DFT results

BaFe4O7 (C2/c) was studied in r2SCAN+U, where its shear modulus equals 27 GPa and its Young's modulus equals 74 GPa.

Within r²SCAN, B2CMg (Amm2) is found to have a formation energy of -0.1 eV/atom.

Al5C5V2 (P63/mmc) was studied in r²SCAN, where its calculated band gap equals 0.0 eV.

F7LaNb (P21/c) was studied in HSE06+D3, where its calculated least direct gap equals 3.97 eV and its density equals 5.14 g/cm³.